Simulation summary

With Tersoff (force field), we obtain for CSi7 (space group Amm2) (+0.5% uniaxial strain along [010]) a cell volume per atom of 17.2 Å^3/atom.

Calculations on tetragonal lanthanum cobalt copper silicide LaCoCuSi2 (space group #119) with DFT (PBEsol) yield a magnetic moment of 0.12 μB per atom.

With DFT (PBEsol), we obtain for tetragonal NiCu2Al3 intermetallic (space group #123) a ρλ along the c-axis of 13.89 10⁻¹⁶ Ω m².

Calculations on Ba2AlTaO6 (space group P4/mmm) with PET-OMat-S (machine-learned potential) yield a cell volume per atom of 13.2 Å^3/atom.